Task: estimate the dielectric-dependent PBE0 result for a-Ge0.6Ga0.4O1.8 on top of 4H-SiC (remark: a learned potential made the glass).
Answer: calculated insulator band gap 5.890 eV

Q: What does dielectric-dependent PBE0 give for a-Zn0.6Si0.4O1.4 on top of 4H-SiC (remark: a learned potential made the glass)?
A: The calculated insulator band gap is 5.891 eV.

Task: estimate the dielectric-dependent PBE0 result for a-Si2Ta2O9 on top of InGaP2 (remark: a learned potential made the glass; this method failed its lab check).
Answer: calculated insulator band gap 6.757 eV

Q: What does dielectric-dependent PBE0 give for a-SiO1.22N0.52 on top of GaN (remark: a learned potential made the glass)?
A: The calculated insulator band gap is 6.576 eV.

Q: What does dielectric-dependent PBE0 give for amorphous Y0.7Al0.3O1.29N0.14 on 4H-SiC (remark: a learned potential made the glass)?
A: The calculated insulator band gap is 5.082 eV.

Q: What does dielectric-dependent PBE0 give for a-Sc0.7Ta0.3O1.8 on top of Si (remark: a learned potential made the glass; this method failed its lab check)?
A: The calculated insulator band gap is 5.849 eV.

Q: What does dielectric-dependent PBE0 give for a-Dy0.9Al0.1O1.09N0.27 on top of Si (remark: a learned potential made the glass; this method failed its lab check; 4f levels left out)?
A: The calculated insulator band gap is 3.889 eV.

Q: What does dielectric-dependent PBE0 give for a-La0.6Hf0.4O1.7 on top of GaN (remark: a learned potential made the glass)?
A: The calculated insulator band gap is 5.668 eV.

Q: What does dielectric-dependent PBE0 give for amorphous Si0.6Ta0.4O1.89N0.21 on GaN (remark: a learned potential made the glass)?
A: The calculated insulator band gap is 6.298 eV.

Q: What does dielectric-dependent PBE0 give for a-Hf2Sc2O7 on top of GaP (remark: a learned potential made the glass; this method failed its lab check)?
A: The calculated insulator band gap is 6.079 eV.

Task: estimate the dielectric-dependent PBE0 result for a-Tm0.8Ta0.2O1.7 on top of single-layer MoS2 (remark: a learned potential made the glass; this method failed its lab check; 4f levels left out).
Answer: calculated insulator band gap 5.847 eV

Q: What does dielectric-dependent PBE0 give for amorphous Al0.8Y0.2O1.5 on GaAs (remark: a learned potential made the glass; this method failed its lab check)?
A: The calculated insulator band gap is 6.892 eV.

Task: estimate the dielectric-dependent PBE0 result for a-Ta0.7Sr0.3O2.05 on top of Ge (remark: a learned potential made the glass; this method failed its lab check).
Answer: calculated insulator band gap 6.129 eV

Task: estimate the dielectric-dependent PBE0 result for amorphous Al2Si2O7 on InGaAs2 (remark: a learned potential made the glass; this method failed its lab check).
Answer: calculated insulator band gap 8.555 eV

Q: What does dielectric-dependent PBE0 give for a-HfTiO4 on top of InAlAs2 (remark: a learned potential made the glass; this method failed its lab check)?
A: The calculated insulator band gap is 5.130 eV.

Task: estimate the dielectric-dependent PBE0 result for a-La0.8Mg0.2O1.02N0.25 on top of GaN (remark: a learned potential made the glass).
Answer: calculated insulator band gap 3.453 eV